First-principles data

PET-OMAD-S (machine-learned potential) run on monoclinic Nb2V2CN3 (Cm) finished: volume = 9.7 Å^3/atom
DFT (PBE) run on cubic germanium(IV) nitride (Ge3N4) (I-43d) finished: calculated bandgap energy = 1.95 eV
HSE03 run on α-FeSO4 (Cmcm) finished: highest spin magnetic moment among all atomic sites = 3.722 μB [measured: ordered moment = 4.1 μB (CrVO4 type, for Fe)]
PBE+D3(BJ) run on orthorhombic AsTaF8 (Cmmm) finished: D_calc = 4.454 g/cc, ⟨dNN⟩ = 1.905 angstrom, unit cell dimension a = 5.975 angstrom, b-axis lattice constant = 7.462 angstrom, unit-cell edge length c = 6.821 angstrom, average distance from the As site to its 2 nearest neighbors = 1.850 angstrom